ωB97M-V/SMD//B3LYP-D4 run on the second intermediate in the aqueous cleavage of the Ti-O bond of Ti(OH)3-OSi(OH)3 (a cluster model of a silicate of Ti) by H3PO4, 3 further explicit waters, etchant at 1 mol/L, a path on which the metal first binds the new group; at this point: with the bond whole and a new group other than water on the metal finished: Ti-O Wiberg bond order (bond to the leaving group) = 0.23, central Ti atomic charge (IAO) = 1.54 e, IAO atomic charge on the departing O atom = -0.88 e